[GGA-PBEsol] W5Re2C7 (space group Amm2, No. 38), neutral point defect v(C): net magnetic moment of the vacancy supercell relative to the pristine supercell = 0.00 Bohr magnetons
[r²SCAN] Ca9As2Se6 (space group P-31m), neutral Se vacancy: net magnetic moment of the vacancy supercell relative to the pristine supercell = 1.99 Bohr magnetons
[r2SCAN+U] Na6BaHf2Ti6O20 (space group R-3, No. 148), neutral point defect v(O): net magnetic moment of the vacancy supercell relative to the pristine supercell = 2 Bohr magnetons
[GGA-PBEsol] Sc8Ag4Ga3Sn (space group Pm-3m, No. 221), neutral point defect v(Ga): net magnetic moment of the vacancy supercell relative to the pristine supercell = 0.00 Bohr magnetons